| Compound | Space group | Case | Theory | Result |
|---|---|---|---|---|
| hexagonal CaIn2P2 | P63/mmc | - | G0W0@r2SCAN (with r2SCAN's spin-orbit coupling added) | theoretical lowest direct energy gap at the G0W0 level including spin–orbit interaction 1.43 eV; theoretical energy of the minimum direct gap above E_g in G₀W₀ with SO coupling 0.12 eV |
| (11-2) triclinic Sr2Br3F13 surface | P-1 | - | r2SCAN | surface energy γ 0.15 J/m² |
| (210) orthorhombic GaAlSiO4 surface | Pna21 | - | r2SCAN | surface energy γ 0.69 J/m² |
| Cu3GeTa2NbO11 | C2/c | - | r2SCAN+U | volume 11.1 A^3/atom |
| cubic Ca3CdO | Pm-3m | - | PBEsol | volume 22.5 A^3/atom |
| ThCoSb | F-43m | temperature: 900, bands: hse06, carriers: holes, doping: 19 | strained cells' levels (r2SCAN, without spin-orbit coupling) | DP constant for holes 1.6 eV |
| rhombohedral Ta4C3SCl | R3m | - | r2SCAN | mass per unit volume 10.89 g cm⁻³; energy relative to competing phases 50 meV/atom; cohesion energy 7.43 eV atom⁻¹; density of states at the Fermi level 0.35 per eV per atom |
| monoclinic Pb8S11 | C2 | - | HSE06 | theoretical minimum direct band gap 1.26 eV |
| rhombohedral KNbO3 | R3m | - | a fit to the RPA's screening (on r2SCAN's bands) | screening wave vector 1.40 Å⁻¹ |
| rhombohedral AlB4P4N | R3m | - | r2SCAN | modulus of elasticity in shear 152 GPa; E 352 GPa |
| rhombohedral In3Ir4Sb3Te6 | R3 | gap: HSE06, wavelength: 589, thickness: 500 | r2SCAN with independent particles and HSE06's gap, at long wavelengths | independent-particle refractive index in the long-wavelength limit 4.26; static birefringence Δn (IPA) 0.134 |
| rhombohedral NaLuO2 | R-3m | temperature: 300 | r2SCAN | r2SCAN-BTE phonon thermal conductivity at 300 K, maximised over all directions 13.80 W m-1 K-1; directionally averaged lattice thermal conductivity κ_l at 300 K for a monoisotopic composition (Peierls–Boltzmann equation, r2SCAN) 10.89 W m-1 K-1; relative weight of four-phonon processes in the scattering of heat-conducting phonons at 300 K (r2SCAN Boltzmann transport) 8.7 %; κ-weighted median phonon MFP (r2SCAN, BTE, 300 K) 37.3 nm; lattice thermal conductivity along the a axis at 300 K from the Boltzmann transport equation with r2SCAN 13.80 W m-1 K-1; κ_lat,b (300 K, BTE, r2SCAN) 13.80 W m-1 K-1 |